Simulation summary

Task: estimate the binary-encounter-Bethe (BEB) theory on Hartree-Fock orbitals with an ωB97M-V threshold result for gaseous WHF (name: fluorohydridotungsten) (remark: not checked against measurements).
Answer: 10 eV total electron ionisation (EI) cross-section 0.147 Å²

Q: What does binary-encounter-Bethe (BEB) theory on G0W0 levels//ωB97X-D3(BJ) give for gaseous SnMeBr2 (name: dibromo(methyl)tin) (remark: not checked against measurements)?
A: The 10 eV total electron ionisation (EI) cross-section is 0.168 Å², the 12 eV total electron ionisation (EI) cross-section is 1.21 Å², the 15 eV total electron ionisation (EI) cross-section is 3.94 Å², the 20 eV total electron ionisation (EI) cross-section is 8.13 Å², the 30 eV total electron ionisation (EI) cross-section is 13.1 Å² and the 50 eV total electron ionisation (EI) cross-section is 16.1 Å².

Task: estimate the binary-encounter-Bethe (BEB) theory on G0W0 levels//ωB97X-D3(BJ) result for gaseous VO2 (name: vanadium dioxide) (remark: not checked against measurements).
Answer: 10 eV total electron ionisation (EI) cross-section 0.0365 Å², 12 eV total electron ionisation (EI) cross-section 0.276 Å², 15 eV total electron ionisation (EI) cross-section 1.26 Å², 20 eV total electron ionisation (EI) cross-section 2.83 Å², 30 eV total electron ionisation (EI) cross-section 4.85 Å² and 50 eV total electron ionisation (EI) cross-section 6.70 Å²